Calculated properties

Compound  Symmetry  System  Functional  Remark  Result
Ti8Mg3Cd  C2/m  -  DFT-PBEsol  -  aggregate shear-wave velocity V$_S$ 3.121 km s⁻¹; Debye temperature from elastic constants 394.5 K
Ti$_2$Ru$_3$Sn  P$\bar{3}$m1, trigonal  -  DFT-PBEsol  -  isotropic shear modulus μ (Hill approximation) 120.0 GPa; modulus of elasticity (Hill average) 306.6 GPa; C11 385.9 GPa; C12 156.7 GPa; C13 151.3 GPa
Ba2HgSOBr2  Cm  -  DFT (r2SCAN)  -  effective mass of electrons 0.62 mₑ
HfCuZn  P$\bar{6}$m2, hexagonal  -  DFT-PBEsol  -  basal-plane ρ$_e$-ph at 300 K 50.36 μΩ cm; c-axis electron-phonon resistivity at 300 K 19.63 μΩ cm; dimensionless electron–phonon coupling λ$_{el}$-ph 0.756; electron mean free path (EMFP) at 300 K 2.967 nm
LaBiO$_2$Se  I4mm, tetragonal  -  DFT (r2SCAN)  -  V/N 19.6 Å3/atom
CdAlSbSe  R3m, rhombohedral  -1.2% equibiaxial strain in (0001)  DFT (r2SCAN)  -  out-of-plane strain normal to (0001) 0.775 %
Y$_3$Sc$_3$AuSi$_2$  P$\bar{6}$2m, hexagonal  -  vdW-DF3-opt2  -  formation enthalpy -0.64 eV atom⁻¹
Co5In  P-62m  -  SevenNet-0 (machine-learned potential)  -  bulk modulus 113 GPa
Hg$_2$MnZnS$_2$Se$_2$  P1, triclinic  +3% equibiaxial strain in (001)  PBEsol+U  -  maximum spin magnetic moment on a single atom 4.516 μB
Mg$_4$Se$_3$Te  Cm, monoclinic  -  DFT-PBEsol  -  effective mass of electrons 0.19 mₑ
NiCuC$_4$N$_4$  Cmcm, orthorhombic  -  r2SCAN+rVV10  doubtful  effective mass of electrons 1.65 mₑ
MgCdZnMoO$_6$  R3, rhombohedral  -  DFT (r2SCAN)  -  crystal density 5.844 g cm⁻³; average nearest-neighbor distance 1.942 angstrom; length of lattice vector a 5.271 angstrom; unit-cell parameter c 13.96 angstrom; mean bond length between the Mo site and its 6 nearest neighbours 1.936 angstrom